DFT results

Q: What does rev-vdW-DF2 give for NH adsorbed on Si-terminated C49-TiSi2(021) (axes a < c < b) (remark: this method missed its lab check)?
A: The formation energy (against NH3(g) and H2(g)) is -0.88 eV.

Task: estimate the HSE06 result for O_i in a-In-Ga-O (In:Ga = 3:1) (at a site where it rests at charge 0 as a peroxide ion, with O bonded to Ga at 2.07 Å, In at 2.25 Å, In at 2.61 Å, and O bonded to In at 2.05 Å, In at 2.19 Å, Fermi level at the conduction band minimum, against ½O2) (remark: a learned potential made the glass; not checked against measurements, and a related check on crystals missed; a single hole may be bound too weakly; one site in one model).
Answer: formation energy (charge -1) 0.72 eV

Task: estimate the r2SCAN+rVV10//rev-vdW-DF2 result for CCCCC* on Si-terminated TaSi2(10-12) (remark: the same calculation in rev-vdW-DF2 missed its lab check).
Answer: formation energy (against CH4(g) and H2(g)) 8.88 eV

Q: What does DD-PBE0 give for amorphous Ga2O3 with one O atom replaced by F (at an O site originally bonded to Ga at 1.86 Å, Ga at 1.94 Å, Ga at 2.05 Å, Ga at 2.08 Å, Fermi level at the conduction band minimum, against ½F2 and ½O2) (remark: a learned potential made the glass; not checked against measurements; one site in one model; a lower form of another sort isn't counted)?
A: The formation energy (charge +1) is 0.95 eV.

Q: What does r2SCAN+rVV10//rev-vdW-DF2 give for Al(C2H5)2Cp adsorbed on Al/Rh-terminated RhAl(110) (remark: the same calculation in rev-vdW-DF2 missed its lab check)?
A: The formation energy (against Al(C2H5)2Cp(g)) is -3.01 eV and the formation energy (against Al(s), CH4(g) and H2(g)) is 6.65 eV.

Q: What does optB88-vdW//rev-vdW-DF2 give for OH adsorbed on Al/Ni-terminated NiAl(110) (remark: the same calculation in rev-vdW-DF2 missed its lab check)?
A: The formation energy (against H2O(g) and H2(g)) is -0.81 eV.

Q: What does RPBE//rev-vdW-DF2 give for H atom adsorbed on Mo(110) at a N precoverage of 8.0 nm⁻² (1.12 nm² cell) (remark: the same calculation in rev-vdW-DF2 missed its lab check on clean surfaces)?
A: The formation energy (against H2(g)) is -0.15 eV and the change in adsorption energy from the clean surface (positive if weaker) is 0.43 eV.

Q: What does HISS give for F on O's site in amorphous InGaZnO4 (at an O site originally bonded to Ga at 1.84 Å, Ga at 1.88 Å, Zn at 2.03 Å, Fermi level at the conduction band minimum, against ½F2 and ½O2) (remark: a learned potential made the glass; not checked against measurements; one site in one model; includes a lasting rearrangement of the glass)?
A: The formation energy (charge -1) is 1.82 eV.

Task: estimate the DD-PBE0 result for O_i in a-In-Ga-O (In:Ga = 1:5) (at a site where it rests at charge 0 as a peroxide ion, with O bonded to Ga at 1.97 Å, Ga at 2.01 Å, and O bonded to Ga at 1.92 Å, Ga at 2.02 Å, Fermi level at the conduction band minimum, against ½O2) (remark: a learned potential made the glass; not checked against measurements, and a related check on crystals missed; one site in one model).
Answer: formation energy (charge 0) 0.98 eV and formation energy (charge -2) -2.63 eV

Q: What does HISS give for N on O's site in amorphous Ga-Zn oxide (Ga:Zn = 1:2) (at an O site originally bonded to Ga at 1.82 Å, Zn at 1.92 Å, Zn at 1.99 Å, Fermi level at the conduction band minimum, against ½N2 and ½O2) (remark: a learned potential made the glass; not checked against measurements, and a related check on crystals missed; a single hole may be bound too weakly; one site in one model)?
A: The formation energy (charge 0) is 4.55 eV.

Task: estimate the rev-vdW-DF2 result for SiH3SiHSiH3 bound to the silicon-terminated (10-11) face of hexagonal-phase MoSi2 (remark: this method missed its lab check; some starts fell apart, so it may be short-lived).
Answer: formation energy (against SiH4(g) and H2(g)) -1.08 eV

Q: What does r2SCAN+rVV10//rev-vdW-DF2 give for Si atom adsorbed on Ru(0001) at a F precoverage of 11.8 nm⁻² (1.02 nm² cell) (remark: the same calculation in rev-vdW-DF2 missed its lab check on clean surfaces)?
A: The formation energy (against SiH4(g) and H2(g)) is 0.15 eV and the change in adsorption energy from the clean surface (positive if weaker) is 1.45 eV.

Q: What does r2SCAN+rVV10//rev-vdW-DF2 give for atomic Al adsorbed on Al/Co-terminated CoAl(110) (remark: the same calculation in rev-vdW-DF2 missed its lab check; the slab's lower magnetic state isn't used)?
A: The formation energy (against Al(s)) is -0.54 eV.

Q: What does rev-vdW-DF2 give for a CH2CCHC surface species on NiSi(010) with Ni and Si in the outermost layer (axis lengths b < a < c) (remark: this method missed its lab check)?
A: The formation energy (against CH4(g) and H2(g)) is 4.19 eV.

Task: estimate the RPBE//rev-vdW-DF2 result for Si2 on Rh(211) (remark: the same calculation in rev-vdW-DF2 missed its lab check; an adsorbate's atoms are at most weakly bonded to each other).
Answer: formation energy (against SiH4(g) and H2(g)) -3.88 eV

Task: estimate the HSE06 result for an O vacancy near the interface of SiO2 on Si0.75Ge0.25(110) strained to Si (0.6 Å into the amorphous SiO2 from interface 2, at a site bonded to 2 Si, Fermi level at the VBM of Si0.75Ge0.25, against O2 molecules) (remark: one site in one model; not checked against measurements).
Answer: formation energy (charge +1) 7.20 eV and formation energy (charge 0) 4.41 eV

Task: estimate the HSE06 result for an O vacancy near the interface of orthorhombic Hf0.5Zr0.5O2(100) on amorphous SiO2 (4.5 Å into the orthorhombic Hf0.5Zr0.5O2 from interface 2, at a site bonded to 1 Hf + 2 Zr, Fermi level at the VBM of orthorhombic Hf0.5Zr0.5O2, against O2 molecules) (remark: one site in one model; not checked against measurements).
Answer: formation energy (charge +2) -1.19 eV, formation energy (charge +1) 2.48 eV, formation energy (charge 0) 6.51 eV, formation energy (charge -1) 11.62 eV and formation energy (charge -2) 16.71 eV

Q: What does r2SCAN give for the F_O defect in a-Ga-Zn-O (Ga/Zn = 5/1) (at an O site originally bonded to Ga at 1.87 Å, Ga at 1.93 Å, Ga at 1.95 Å, Fermi level at the conduction band minimum, against ½F2 and ½O2) (remark: a learned potential made the glass; not checked against measurements; one site in one model; includes a lasting rearrangement of the glass)?
A: The formation energy (charge +1) is -0.39 eV.

Q: What does HISS give for interstitial H near the interface of amorphous Al2O3 on amorphous InGaZnO4 (6.5 Å into the amorphous InGaZnO4 from interface 2, bonded to 1 O at charge +1, bonded to 2 Zn at charge -1, Fermi level at the VBM of amorphous InGaZnO4, against H2 molecules) (remark: one site in one model; not checked against measurements)?
A: The formation energy (charge +1) is -3.83 eV and the formation energy (charge -1) is 4.64 eV.

Task: estimate the RPBE//rev-vdW-DF2 result for atomic Ir adsorbed on Ir(211) precovered with 16.4 B per nm² (1.09 nm² cell) (remark: the same calculation in rev-vdW-DF2 missed its lab check on clean surfaces; the surface itself rearranges; an adsorbed state may be short-lived).
Answer: formation energy (against Ir(s)) -0.29 eV and change in adsorption energy from the clean surface (positive if weaker) -0.76 eV

Q: What does HSE06 give for the F_O defect in a-In-Zn-O (In/Zn = 5/1) (mean over sites, Fermi level at the conduction band minimum, against ½F2 and ½O2) (remark: a learned potential made the glass; not checked against measurements; some sites trap no further electrons; some of its traps are shallow in r2SCAN, and may ionise in a larger cell)?
A: The formation energy (charge -1) is 0.73 eV.

Task: estimate the RPBE//rev-vdW-DF2 result for C2* on Al-terminated RuAl(100) (remark: the same calculation in rev-vdW-DF2 missed its lab check).
Answer: formation energy (against CH4(g) and H2(g)) 4.44 eV

Task: estimate the r2SCAN result for missing O atom near the interface of amorphous Al2O3 with amorphous InGa3Zn2O8 (5.0 Å into the amorphous InGa3Zn2O8 from interface 1, at a site bonded to 2 Ga + 2 Zn, Fermi level at the VBM of amorphous InGa3Zn2O8, against O2 molecules) (remark: one site in one model; includes a wider rearrangement of the stack; not checked against measurements).
Answer: formation energy (charge +1) 2.25 eV and formation energy (charge 0) 3.43 eV

Q: What does optB88-vdW//rev-vdW-DF2 give for SiCl3 adsorbed on Co/Si-terminated CoSi(100) precovered with 7.7 O per nm² (1.17 nm² cell) (remark: the same calculation in rev-vdW-DF2 missed its lab check on clean surfaces; the surface itself rearranges; the layer rearranges into a lower form than its reference; the layer has a lower arrangement that the search missed)?
A: The formation energy (against HCl(g), SiH4(g) and H2(g)) is -4.07 eV and the change in adsorption energy from the clean surface (positive if weaker) is -0.13 eV.

Q: What does optB88-vdW//rev-vdW-DF2 give for CH3C(CH3)(O)NC(CH3)N on Cu(111) (remark: the same calculation in rev-vdW-DF2 missed its lab check)?
A: The formation energy (against CH4(g), NH3(g), H2O(g) and H2(g)) is 5.35 eV.

Task: estimate the RPBE//rev-vdW-DF2 result for Sc(CH3NCH2) adsorbed on Al/Sc-terminated Al3Sc(111) (remark: the same calculation in rev-vdW-DF2 missed its lab check).
Answer: formation energy (against Sc(s), CH4(g), NH3(g) and H2(g)) 2.14 eV

Task: estimate the r2SCAN+rVV10//rev-vdW-DF2 result for CH3CHCH on Ni-terminated δ-Ni2Si(100), axes b < a < c (remark: the same calculation in rev-vdW-DF2 missed its lab check).
Answer: formation energy (against CH4(g) and H2(g)) 2.37 eV

Q: What does RPBE//rev-vdW-DF2 give for B2 on Si-terminated RhSi(011) (MnP prototype, axes b < a < c) (remark: the same calculation in rev-vdW-DF2 missed its lab check)?
A: The formation energy (against BH3(g) and H2(g)) is -0.23 eV.

Task: estimate the rev-vdW-DF2 result for CF2C(O)CC(CF3)O on Al-terminated θ-CuAl2(001) (remark: this method missed its lab check).
Answer: formation energy (against H2O(g), CH4(g), HF(g) and H2(g)) 7.41 eV

Q: What does RPBE//rev-vdW-DF2 give for OSiO adsorbed on Si-terminated Mo3Si(110) (remark: the same calculation in rev-vdW-DF2 missed its lab check)?
A: The formation energy (against H2O(g), SiH4(g) and H2(g)) is -1.67 eV.

Task: estimate the optB88-vdW//rev-vdW-DF2 result for Co(CO)3* on Si-terminated CoSi2(111) (remark: the same calculation in rev-vdW-DF2 missed its lab check; some starts fell apart, so it may be short-lived).
Answer: formation energy (against Co(s), CH4(g), H2O(g) and H2(g)) 4.08 eV

Q: What does r2SCAN+rVV10//rev-vdW-DF2 give for Ti(NH2) on N/Ti-terminated TiN(100) (remark: the same calculation in rev-vdW-DF2 missed its lab check)?
A: The formation energy (against Ti(s), NH3(g) and H2(g)) is 0.24 eV.